{"compound": "moissanite-6H (SiC)", "method": "HSE", "lowest zone-center optical phonon frequency (negative if imaginary) [cm⁻¹]": 146.4}
{"compound": "PdAuNiSn2", "space_group": "P3m1", "method": "GGA-PBEsol", "elastic modulus C33 [GPa]": 204.0, "elastic modulus C44 [GPa]": 20.69, "Hill-averaged Poisson ratio": 0.411, "longitudinal wave velocity of the polycrystalline aggregate [km/s]": 3.745, "transverse acoustic velocity v_T in polycrystalline form [km/s]": 1.454, "Debye temperature from elastic constants [K]": 187.1}
{"compound": "Zr2CuHg", "space_group": "P4/mmm", "method": "PBEsol+SOC", "density of states N(E) averaged over approximately E_F ± 0.2 eV [states/eV per atom]": 0.949}
{"compound": "In3GaSe3S", "space_group": "R3m", "system": "+1.5% [1-100]/[0001] shear strain", "method": "rev-vdW-DF2", "strain energy [meV per atom]": 0.157, "shear stress component [GPa]": 0.125}